DFT results

When the etch step (*O)2SiF2 + FNO(g) → (*O)SiF3 + *ONO (FNO breaking the Si-O back bond; once the site has reacted with 1 HF) on α-cristobalite SiO2(101) surface with 4.9 single silanols/nm² (1.63 nm² cell) is calculated with HSE06-D3(BJ)//r2SCAN+rVV10, the theoretical Eg of the thin slab before reaction, surface states included is 7.72 eV, the E_HOMO − E_vac of the slab before reaction is -9.16 eV, the LUMO level of the slab before the etch step (E_vac = 0) is -1.44 eV and the theoretical thin-slab band gap including surface states with the products adsorbed is 4.80 eV.